* Mg2HgZnS4 [R3m], Se substituting for S (next to 4 Mg), 25% Se: HSE calculated widest band gap in the vicinity of the Fermi level 2.055 eV, calculated electronic gap between occupied and empty levels 2.055 eV
* ordered Mg₀.₅Cd₀.₅Se [P3m1, #156], As(Se) center (site 5 of 6), substituted fraction x = 1/24: r2SCAN+rVV10 (remark: doubtful: the moment doesn't fit the electron count, so bands are partly filled on this k-mesh) calculated widest band gap in the vicinity of the Fermi level 1.295 eV, calculated electronic gap between occupied and empty levels 0.000 eV
* Pb4SnS4Se [C2]: SCAN+rVV10 (remark: doubtful: the cell's symmetry or starting geometry may have kept it from a lower structure) calculated widest band gap in the vicinity of the Fermi level 0.315 eV, calculated electronic gap between occupied and empty levels 0.315 eV
* HgP₂Sr₂ [Cmc2₁, #36], Sb(P) center (8-fold site), substituted fraction x = 1/12: HSE calculated widest band gap in the vicinity of the Fermi level 0.934 eV, calculated electronic gap between occupied and empty levels 0.934 eV
* Zr2Pt2GaBi [I-42d]: r2SCAN+SOC calculated widest band gap in the vicinity of the Fermi level 0.940 eV, calculated electronic gap between occupied and empty levels 0.940 eV
* Cd₈S₃Se₃Te₂ [Pm, #6], neutral V(S) center (site 1 of 2), 32-atom simulation cell: r²SCAN calculated widest band gap in the vicinity of the Fermi level 1.364 eV, calculated electronic gap between occupied and empty levels 1.364 eV
* KNaO₆Ta₂ [Amm2, #38], Sn(Ta) center, substituted fraction x = 1/6: HSE (remark: doubtful: the k-mesh, or the interpolation on it, may be too coarse) calculated widest band gap in the vicinity of the Fermi level 3.117 eV, total magnetic moment per cell 1 Bohr magnetons, maximum local spin moment 0.082 Bohr magnetons
* CdI3 [C2]: HSE12s calculated widest band gap in the vicinity of the Fermi level 2.807 eV, calculated electronic gap between occupied and empty levels 2.807 eV
* Al6N2P3As [Cm]: HISS calculated widest band gap in the vicinity of the Fermi level 1.821 eV, calculated electronic gap between occupied and empty levels 1.821 eV
* Fr₂Te₂Zn [C2/c, #15], neutral V(Te) center, 30-atom simulation cell: HSE calculated widest band gap in the vicinity of the Fermi level 1.709 eV, calculated electronic gap between occupied and empty levels 1.709 eV
* Ga₃InSe₄Te₂ [Cm, #8]: OFR2 calculated widest band gap in the vicinity of the Fermi level 0.708 eV, calculated electronic gap between occupied and empty levels 0.708 eV
* HfO₈SrV₂ [P3̄m1, #164]: HISS calculated widest band gap in the vicinity of the Fermi level 5.430 eV, calculated electronic gap between occupied and empty levels 5.430 eV